1. initially clean monoclinic HfO$_{2}$(-111) with 6.9 S per nm² substituted for O, recoil ejection of HfS from the surface, kick along the outward normal to the entire HfS group with the ligands it shares with neighbours, 4 Hf–S and 1 S–Hf surface bonds, Hf 1.21 Å beneath the top atom, cell area 1.31 nm², 0 K: PBEsol on r2SCAN geometries (remark: not checked against measurements) unrelaxed removal energy of neutral HfS (all atoms fixed) 12.97 eV
2. pristine GaN(10-10), F atom (bonded to C; F-C 1.37 Å; one of 4 alike) of intact adsorbed hexafluorobutadiene, adsorbate coverage of 1.01 per nm²: r2SCAN ΔSCF on r2SCAN+rVV10 geometries (remark: its lab check passed, but had no case like this) F 1s binding energy (referenced to the vacuum level of the adsorbate-free surface, calibrated to one measured line) 691.16 eV
3. 4H-silicon carbide in P6$_{3}$mc, sulfur-on-silicon substitution, 4H polytype, charge 0, Cs symmetry, local vibrational mode: the 2nd highest of 4 found about its light atoms, mostly of atoms other than the defect's S, in a phonon gap: RPBE at r2SCAN's lattice (remark: its lab check passed, but had no case like this) harmonic wavenumber 696 cm^-1
4. pristine cobalt (0001) substrate, surface Co atom (bonded to 9 Co, and to Cl and In of the adsorbate; 0.1 Å above the adsorbate-free surface's top heavy atom) beside reacted InCl3 (split into In (on Co) and 3 × Cl (on Co)), adsorbate coverage of 1.19 per nm²: r2SCAN on r2SCAN+rVV10 geometries (remark: other products may be lower) Bader charge on Co in the ground state 0.06 e, Bader charge on Co in the core-hole state, including the charge of the hole -0.04 e, ground-state local spin moment of Co 1.81 μB, local spin moment of Co in the presence of the core hole 0.49 μB
5. the Si adatom on Si/W-terminated C11b WSi2(110), ideal cut: DFT (r2SCAN) (remark: not checked against measurements; this ideal face wouldn't be stable in equilibrium) effective attempt frequency ν* (Vineyard) for migration along [-110] 15 THz, magnitude of the imaginary mode frequency at the saddle point for the hop along [-110] 3.9 THz
6. chlorine-doped anatase TiO$_{2}$ (I41/amd), 3.12% O-site substitution, 1.8×10²¹ cm⁻³, periodic charge-neutral dopants, lattice of the undoped crystal from r2SCAN, site point group m, no spin-orbit coupling: DFT (r2SCAN) (remark: not checked against measurements) band velocity at the Fermi surface normalized to the undoped band's (corrected for the dopant array's band folding) 0.82, retained spectral weight (unfolded band, Fermi surface) 86 %, site-projected band weight on Cl (Fermi surface) 0.3 %, fraction of the band on the replaced host atom prior to doping, at the Fermi surface 0.1 %
7. an intermediate of the gas-phase reaction CoCp(CO)2 + Si(OH)(OSiH3)3 → Co(OH)(CO)2 + Si(OSiH3)3(cyclo[CHCHCHCHCH]), singlet, with both the old and the new bonds, off the path; second reactant: a molecular model of a lone silanol; surface modeled: silica: PW6B95-D3(BJ)//ωB97X-D3(BJ) (remark: not checked against measurements) H(298 K) − ΣH(free reactants, 298 K) 185.7 kJ mol⁻¹
8. amorphous Al$_{2}$SiO$_{5}$ network, reaction Al-O + HCl → Al-Cl + H-O of one molecule with one Al-O bond, at one representative 1.75 Å Al–O bond, attacked Al coordinated by 4 O, leaving O by 1 Si and 2 Al at 116° and 150° to that bond: PBE0-D3(BJ) on r2SCAN+rVV10 geometries (remark: not checked against measurements; a learned potential made the glass; the search is unsure in glasses with a metal) encounter complex energy relative to the infinitely separated molecule and glass 3.52 eV
9. the reaction [Al(N(CH3)2)3]2(g) + 1/2 [NiCl2]2(g) → Ni(s) + 2 Al(N(CH3)2)2Cl(g) + 2 CH3NCH2(g) + H2(g): optB88-vdW//rev-vdW-DF2 (remark: this method missed its lab check, putting depositions too far uphill) electronic energy of reaction 1.85 eV, free energy change of the reaction at 200 °C, 1 bar of each gas -1.27 eV, free energy change of the reaction at 300 °C, 1 bar of each gas -1.84 eV, free energy change of the reaction at 400 °C, 1 bar of each gas -2.40 eV
10. wurtzite aluminum nitride, boron-on-aluminum substitution neighboring a lithium-on-aluminum substitution, charge 0, spin 1, about C1 symmetry, nucleus: N with 1 B at 1.61 Å, 2 Al at 1.96 to 1.98 Å and 1 Li at 2.33 Å, with the most spin: DD-PBE0 on HSE06 geometries ¹⁴N Fermi contact hyperfine constant 12.7 MHz, ¹⁴N dipolar HFCC A$_{dip}$ (A∥ = A$_{iso}$ + 2A_dip) 18.1 MHz, C$_{Q}$(¹⁴N) 4.85 MHz, net spin within the atom's Voronoi cell 0.764 electrons
11. Mg diffusion along the Σ19 (331)[1-10] symmetric tilt grain boundary in fcc Al: DFT-PBEsol (remark: the same calculation in r2SCAN missed its lab check) activation enthalpy of diffusion in the [1-10] direction, including any defect formation enthalpy 0.99 eV, activation enthalpy of diffusion in the [11-6] direction, including any defect formation enthalpy 1.27 eV
12. HfZrO$_{4}$ (HZO) in Pc, aluminum-on-zirconium substitution neighboring a tungsten-on-hafnium substitution, polar orthorhombic phase, Hf and Zr in alternate (001) planes, charge -3, spin 1, about C1 symmetry, nucleus: Zr with 7 O at 2.06 to 2.45 Å and 1 W at 2.77 Å, 2.77 Å from the atom with the most spin: r2SCAN on HSE06 geometries (remark: hardly checked against measurements for such a metal; the isotropic part is numerically unsure by about 3 MHz; the isotropic part lacks core polarization; in a test radical the isotropic part was over 25% off the all-electron value) isotropic component of the ⁹¹Zr hyperfine tensor 5.73 MHz